Simulation summary

Formula & Symmetry & Method & Averaged Cs self-IFC [N/m] & Averaged Li self-IFC [N/m] & Averaged Mn self-IFC [N/m] & Averaged O self-IFC [N/m] \\
\hline
Cs2LiMnO4 & Cmc21 & r²SCAN+U & 39 & 75 & 680 & 205 \\